DFT results

Calculations on the (001) surface of Sr3MgIn (Cmcm) (5.8 Å film) with hybrid DFT (HSE06) yield a density of states within about 0.2 eV of the Fermi level of 0.646 states/eV per atom.
Calculations on a 2D sheet of TiHfSe2Te2 (Cm) (2L) with r2SCAN+D3(BJ) yield a density of states within about 0.2 eV of the Fermi level of 0.211 states/eV per atom.
With DFT (r2SCAN), we obtain for the (100) surface of SrPtGa3 (I4mm) (10.9 Å film) (remark: doubtful) a density of states within about 0.2 eV of the Fermi level of 0.453 states/eV per atom.
Calculations on ZnCu2Zr (Fm-3m) with hybrid DFT (HSE06) yield a density of states within about 0.2 eV of the Fermi level of 0.240 states/eV per atom and a mean Fermi velocity of 6.858 10⁵ m/s.
With DFT (PBEsol), we obtain for the (10-10) facet of InNiLa (P-62m) (film 19.2 angstroms in thickness) a density of states within about 0.2 eV of the Fermi level of 0.861 states/eV per atom.
Calculations on a (110) film of La4Sc (about 8 Å thick ({100} on the underlying cubic axes), with Lu for the outermost La) with DFT (PBEsol) yield a density of states within about 0.2 eV of the Fermi level of 2.373 states/eV per atom.
Calculations on the (10-10) surface of YPd2ZnGa2 (P-3m1) (11.0 Å film) with DFT (PBEsol) yield a density of states within about 0.2 eV of the Fermi level of 0.544 states/eV per atom.
With LDA (VWN), we obtain for the (110) facet of HgDy (Pm-3m) (film 5.2 angstroms in thickness) a density of states within about 0.2 eV of the Fermi level of 9.233 states/eV per atom, a spin polarisation near the Fermi level of -89.26 % and a largest spin moment on one atom of 4.525 μB.
Calculations on the (0001) facet of Ru (R-3m) (film 4.3 angstroms in thickness) with DFT (r2SCAN) yield a density of states within about 0.2 eV of the Fermi level of 1.295 states/eV per atom.
Calculations on the (110) facet of Mo8Ta3 (C2/m) (film 8.3 angstroms in thickness) with SG4 yield a density of states within about 0.2 eV of the Fermi level of 0.808 states/eV per atom.
With hybrid DFT (HSE06), we obtain for a (001) surface slab of InPd (about 10 Å thick, with aluminum in place of the outermost indium) a density of states within about 0.2 eV of the Fermi level of 0.223 states/eV per atom.
Calculations on AlTa (I4_1/amd) with HSE03 yield a density of states within about 0.2 eV of the Fermi level of 0.469 states/eV per atom and a mean Fermi velocity of 5.870 10⁵ m/s.